Simulation summary

At the r2SCAN+rVV10 level, the Ag(111)/Pca2_1-Hf₀.₅Zr₀.₅O₂(111)/Ag(111) junction in short circuit (6 cation planes thick, ordered alloy, fcc Ag strained to fit the film, abrupt single-domain model, polarization counted from cubic fluorite, at the interface that the polarization points away from) (remark: not checked against measurements; the electrode is strained by up to 6.6%; an electrode reconstructed) shows an areal density of contacts from the film's Hf to the electrode's Ag of 11.0 per nm², a shortest length of contacts from the film's Hf to the electrode's Ag of 3.50 Å and a mean length of contacts from the film's Hf to the electrode's Ag of 3.64 Å.